Compound & Space group & System & Functional & Remark & Result & measured \\
\hline
NiCu4 & I4/mmm & (101) surface, 7.4 Å film & r²SCAN+rVV10 & - & calculated electronic band gap 0.00 eV & bulk Cu0.8Ni0.2 (alloy): band gap = 0 eV (metallic, no gap) \\
LiPdH & P4/mmm & (110) surface, 3.9 Å thick layer & DFT-PBEsol & - & WF 4.44 eV & - \\
HfZr$_2$Ir$_2$Cu & C2/m & - & DFT-PBEsol & doubtful: it relaxed to a cell whose proportions differ from the given one's by over 8% & V/N 17.1 Å³ per atom & - \\
ScIn2AlN4 & P3m1 & neutral Sc-on-In antisite (site 1 of 2), 32-atom cell & TASK & - & calculated max. energy gap near E$_F$ 2.147 eV; calculated E$_{LUMO}$ − E$_{HOMO}$ 2.147 eV & - \\